First-principles data

Measurements on Ca4Al6O13 (I-43m) find a density of 2.5 g/cm³ (sodalite type, single crystal, directly measured density). r2SCAN+U predicts that sodalite-type tetracalcium trialuminate has a density of 2.59 g/cm³ and an energy above competing phases of 38 meV/atom. r2SCAN meta-GGA gives Ti$_{2}$V$_{3}$C$_{5}$ (101) (#12) a work function of 4.07 eV. r2SCAN meta-GGA predicts that Sr4Pd3Hg (Pmm2) has a calculated band gap of 0.00 eV. r2SCAN meta-GGA gives TiNi$_{4}$Zn$_{3}$ (#51) a volume of 11.9 Å³ per atom. Meep, on r2SCAN with the gap of HSE06 gives high-temperature clinoenstatite (magnesium metasilicate) a wire-grid extinction ratio at 193 nm of 0.0 dB and a wire-grid transmittance at 193 nm of 97 %. HSE06 hybrid DFT gives dysprosium tantalate (DyTaO$_{4}$) (#2) (remark: 4f levels left out) a calculated band gap of 5.34 eV. HSE06 hybrid DFT gives Mg$_{2}$HgZnTe$_{4}$ (#121) a calculated least direct gap of 1.90 eV and a calculated band gap with spin-orbit coupling of 1.61 eV. r2SCAN meta-GGA gives Sr$_{2}$CuGa$_{7}$ (#99) a volume of 20.2 Å³ per atom.